Computed values

formula & case & functional & remark & energy measured from the polar state [meV per 10-atom cell] \\
\hline
CuAlP$_{2}$Se$_{6}$ monolayer with the CuInP$_{2}$S$_{6}$ prototype structure & in a form with the mobile ion in the middle plane, moved towards the other metal, on the polar form's lattice & r2SCAN+rVV10 & not checked against measurements & 59.07 \\
a CuInP2S6-type monolayer of CuGaP2Se6 & in a form with no polar shift, on its own relaxed lattice & DFT (PBEsol) & not checked against measurements & 7.08 \\
CuLaP$_{2}$Se$_{6}$ monolayer with the CuInP$_{2}$S$_{6}$ prototype structure & in a form with the mobile ion in the middle plane, moved towards the phosphorus, on the polar form's lattice & r2SCAN meta-GGA & not checked against measurements & 124.69 \\